crystal & system & functional & remark & C_Q(¹¹⁵In) [MHz] & electric-field-gradient (EFG) asymmetry η \\
\hline
amorphous oxide with a metal composition of In:Ga:Zn = 3:1:2 & In atom (with a share of the trapped electrons; neighbours O at 2.11, 2.22, 2.23 and 2.41 Å; nearest metal In at 2.84 Å; 5.45 Å from the defect) at interstitial H (charge -1; as a hydroxyl; nearest metals Ga at 2.4 Å, In at 2.6 Å, Zn at 2.7 Å, In at 2.7 Å and In at 2.9 Å) & r²SCAN & such values missed their lab check, which had only other elements; a learned potential made the glass; metals trap two of the electrons, and in HSE06 such forms are almost never as stable as charge +1; includes a lasting rearrangement of the glass & -328 & 0.31 \\